Computed values

Within r2SCAN shifted to the HSE06 gap, AlOF (P21/c) is found to have an onset of direct absorption at 1 per μm of 7.67 eV, a calculated onset above band gap of 0.52 eV, an onset of direct absorption at 10 per μm of 8.73 eV, a direct absorption at 589 nm of 0.00 per μm and an efficiency of an ideal solar cell 0.5 μm thick by direct absorption of 0.0 %.